DFT results

Crystal	Space group	Case	Method	Remark	Result
an adatom of Co on free-standing monolayer 2H-WSe2	-	-	HSE06	-	stable charge state at midgap Fermi level 1 e; highest stable charge state 1 e; lower end of the range of stable charges 0.00 e
δ-tantalum nitride	Fm-3m	-	HSE06	not checked against measurements; the lattice has imaginary phonons at 295 K in one or more functionals	product of bulk resistivity and electron mean free path, ρ₀λ, for constant mean free path 4.62 ×10⁻¹⁶ Ω m²
gas-phase reaction ZnCl(StBu) → ZnCl(SH) + Me2C=CH2	-	-	PBE0-D3(BJ)	not checked against measurements	enthalpy of reaction at 298 K 76.9 kJ/mol; ΔS of reaction at T = 298 K and p = 1 bar 177 J/(mol K)
gas-phase reaction Y(SH)3 → Y(SH)2 + SH	-	-	PBE0-D3(BJ)	not checked against measurements	enthalpy of bond dissociation at 298 K 392.6 kJ/mol; ΔS of reaction at T = 298 K and p = 1 bar 152 J/(mol K)
a-In-Ga-Zn-O (In:Ga:Zn = 5:1:6) containing an H_i defect	-	-	HSE06 (relaxed in HSE06)	a learned potential made the glass; not checked against measurements; the RPA puts such levels lower in energy; some of its traps are shallow in r2SCAN, and may ionise in a larger cell	σ[ε(+1/-1)] over samples, each charge at its lowest-energy site 0.11 eV
SiH2 adsorbed on Si(100)-(2×1), with one Cl on each dimer atom	-	coverage 0.85 per nm², reacted: SiH2Cl (with Cl from the surface, on Si)	rev-vdW-DF2//r2SCAN+rVV10	not checked against measurements; other products may be lower	energy change on reactive adsorption of the gas-phase molecule (negative if exothermic) -2.68 eV
amorphous InGaZnO4 (cooled at 3 K/ps)	-	O atom (neighbours Ga at 1.89 Å (which has 5 O), In at 2.17 Å (6 O), In at 2.24 Å (6 O), In at 2.36 Å (6 O)), defect-free, quenched sample 4, 1 eV broadening, energy scale calibrated to ZnO's measured peak	r2SCAN with half a core hole	such values missed their lab check; a learned potential made the glass	X-ray absorption onset E_onset at the O K edge (0.25 Mb criterion) 531.90 eV; center of mass of the O K-edge XAS spectrum between 528 and 548 eV 538.55 eV; E_peak (O K-edge XAS, peak 1 of 2) 533.5 eV; energy position of oxygen K-edge XANES peak 2 of 2 538.8 eV
clean Co(0001)	-	ordered monolayer of the carboxylic acid C13H26O2 (R-COOH → RCOO* + ½ H2, R = dodecyl), molecular coverage 4.76 nm⁻², 1 per periodic cell	rev-vdW-DF2	this kind of calculation missed its lab check	molecular layer thickness, taken as the vertical distance from the uncoated surface's top atom to the layer's top atom, H not counted 15.5 angstrom
BI3/Mo(321)	-	-	rev-vdW-DF2	this method missed its lab check on binding energies; an adsorbate has partly split; some starts fell apart, so it may be short-lived	harmonic ΔG_ads at 200 °C, 10 Pa -1.12 eV; harmonic ΔG_ads at 300 °C, 10 Pa -0.87 eV; harmonic ΔG_ads at 400 °C, 10 Pa -0.63 eV
La-doped wurtzite Al0.83Sc0.17N with La on 2.08% of cation sites	-	zero stress, single Al39Sc8LaN48 SQS, lowest-energy unconstrained switching path found, 48 f.u. reversed	HSE06 on r2SCAN+rVV10 geometries	-	computed band gap (at the transition state) 4.36 eV
bare monoclinic HfO2 (-111) slab	-	band of the Si-O stretch of O bonded to two Hf and Si (mixed with the skeletal bend at Si bonded to three C and O; one mode per cell) at the reacting site after the step SiMe3(NMe2) → SiMe3* + NMe2*, 1.3 nm² supercell	rev-vdW-DF2	not checked against measurements; the product may have lower forms	infrared intensity per cell for polarization perpendicular to the surface 120 km/mol
gaseous CaF⁻	-	singlet, anion of: calcium monofluoride	ωB97X-D3(BJ)	-	Ca–F distance 2.033 angstrom